First-principles data

B2 MgLa (Pm-3m) | GGA-PBEsol | bulk elastic modulus: 37 GPa
Fe3Co3Pt2 (Fmmm) | EAM (force field) | bulk elastic modulus: 178 GPa